Simulation summary

monoclinic Cd3HfSe2Br6 (P21/c, #14)
functional: GGA-PBEsol
average Cd-site bond length (2 nearest neighbors): 2.562 Å